Computed values

HfCoNiIn (F-43m, cubic) / DFT (r2SCAN) / lattice parameter a: 6.258 Å